Computed values

Ba3Fe2O6 [I4/mmm], element: Fe
functional: r2SCAN+rVV10, calibrated
δIS(⁵⁷Fe): 0.41 mm/s